Calculated properties

compound & space group & functional & V/N [Å^3/atom] \\
\hline
Ba$_3$HfTi$_2$O$_9$ & No. 164 & WC & 13.1 \\